Computed values

formula & symmetry & case & method & result \\
\hline
Ta4Ru3Al (110) & P4/mmm & 6.3 Å film & r2SCAN+D3(BJ)-ATM & work function φ 4.46 eV \\
WMo3Se6Te2 & Pm & neutral vacant Se site (site 4 of 6), 24-atom cell & r2SCAN+rVV10 & mean radial shift ⟨Δr⟩ of the defect's first neighbours (negative if inward) -0.036 Å; maximum change in position of a host atom 0.073 Å \\